First-principles data

compound & symmetry & method & remark & E_f [eV per atom] & expt. \\
\hline
AgLaMgSi2 & No. 119 & mBEEF & - & -0.5 & - \\
SrCaAlNbO6 & F-43m & DFT (r2SCAN) & - & -3.3 & - \\
zinc blende gallium arsenide & No. 216 & WC & doubtful: it includes the strain energy of another functional's geometry & -0.3 & formation enthalpy -17 kcal/mol (298 K) \\
Sn2Li2CaSr & No. 164 & DFT-PBEsol & - & -0.6 & - \\
GaAgPt2 & No. 139 & hybrid DFT (HSE06) & - & -0.4 & - \\
SnZnMg & No. 186 & DFT (r2SCAN) & - & -0.1 & - \\
ordered GaP0.25Sb0.75 & No. 38 & DFT-PBEsol & - & -0.1 & - \\
Cd3BAsO3 & P63/mmc & DFT (r2SCAN) & - & -1.3 & - \\
Zn4Cd2TeSSe4 & No. 1 & PET-OMAD-S (machine-learned potential) & - & -0.6 & - \\
tungsten digermanide (WGe2) & No. 139 & SevenNet-0 (machine-learned potential) & - & 0.0 & - \\
Cd3BeS3Te & P3m1 & DFT-PBEsol & - & -0.5 & - \\
Ge2Zn3O5 & No. 8 & DFT-PBEsol & - & -1.2 & - \\
Ti2Ba3O7 & No. 139 & SevenNet-0+D3(BJ) (machine-learned potential) & - & -3.2 & - \\
Ta4Ni2S7O5 & No. 38 & hybrid DFT (HSE06) & doubtful & -1.5 & - \\
SnCoLa3 & No. 221 & r²SCAN+rVV10 & doubtful: it includes the strain energy of another functional's geometry & -0.5 & - \\
In2CaSiGe & No. 12 & PET-MAD-S 1.6 (machine-learned potential) & - & -0.3 & - \\
PtPN & No. 198 & hybrid DFT (HSE06) & - & -0.3 & - \\
CaBO3 & P1 & DFT-PBEsol & - & -2.5 & - \\
ZnAg3Sc2Mg2 & No. 115 & DFT (LDA) & - & -0.3 & - \\
AlV2 & No. 63 & PET-MAD-S 1.6 (machine-learned potential) & - & -0.2 & - \\
W4La2SiGe3C2 & No. 107 & LAK & doubtful: it includes the strain energy of another functional's geometry & -0.3 & - \\
Ag2GeSTe2 & No. 36 & DFT (LDA) & - & 0.0 & - \\
NaMnCl3 & R-3 & MACE-MPA-0 (machine-learned potential) & - & -1.5 & formation enthalpy -214.5 kcal/mol (298 K, solution calorimetry) \\
HfCd2O4 & No. 65 & DFT (r2SCAN) & - & -2.2 & - \\
Ga2TeS4 & No. 12 & SevenNet-0+D3(BJ) (machine-learned potential) & - & -0.5 & - \\
Y6Sb3AsSe2 & No. 5 & optB88-vdW & doubtful: it includes the strain energy of another functional's geometry & -1.5 & - \\
Ta3CdB8 & No. 191 & DFT-PBEsol & - & -0.4 & - \\
Ag4SiGeS6 & No. 8 & vdW-DF3-opt1 & doubtful: it includes the strain energy of another functional's geometry & -0.3 & - \\
Sn4P5N3 & No. 146 & DFT-PBEsol & - & 0.1 & - \\
RhCuHf2 & No. 123 & DFT (r2SCAN) & - & -0.5 & - \\
ordered W2.5Mo0.5Al & No. 115 & mBEEF & - & -0.1 & - \\
VRbN2 & No. 227 & PBEsol+SOC & - & -0.8 & - \\